At the DFT-PBEsol level, tetragonal MgCdPt2In2 (space group P-4m2, tetragonal) (-1% biaxial strain in the (001) plane) shows a lowest optical phonon at the zone centre (negative if imaginary) of 74.23 cm⁻¹.